Compound	Space group	Functional	Result	expt.
rhombohedral Sc2AsS	R-3m	SevenNet-0 (machine-learned potential)	G_Hill 31.83 GPa; Hill-averaged Young's modulus 83.89 GPa; elastic modulus C11 112.2 GPa; elastic modulus C12 50.85 GPa; elastic modulus C13 61.63 GPa; elastic modulus C33 121.1 GPa	-
tetragonal Ti5Cr3N8	P4mm	MACE-MPA-0 (machine-learned potential)	G_Hill 112.6 GPa; Hill-averaged Young's modulus 287.3 GPa; elastic modulus C11 399.1 GPa; elastic modulus C12 203.4 GPa; elastic modulus C13 87.27 GPa; elastic modulus C33 383.6 GPa	-
monoclinic SnO2	C2/m	r²SCAN	G_Hill 56.79 GPa; Hill-averaged Young's modulus 150.5 GPa; Hill-averaged Poisson ratio 0.325; vL (polycrystal) 5.796 km/s; transverse elastic wave velocity in the polycrystal 2.949 km/s; Debye temperature ΘD from the average sound velocity 420.9 K	SnO2 (P42/mnm): shear modulus = 98 GPa (polycrystal, 293 K), Young's modulus = 230 GPa (typical, dense ceramic), Poisson's ratio = 0.291 (polycrystal, 293 K), Debye temperature = 570 K; SnO2 (rutile, P42/mnm): longitudinal speed of sound = 7.14 km/s (polycrystal), transverse speed of sound = 3.75 km/s (polycrystal)
monoclinic InAlTeS2	Cm	MACE-MPA-0+D3(BJ) (machine-learned potential)	G_Hill 16.39 GPa; Hill-averaged Young's modulus 42.90 GPa; maximum zone-centre vibrational frequency of the computational cell 461.2 cm^-1; excess enthalpy over a mechanical mixture of Cmc21 InAlS3 and Cmc21 InAlTe3 52.41 meV atom⁻¹; Hill-averaged Poisson ratio 0.309	-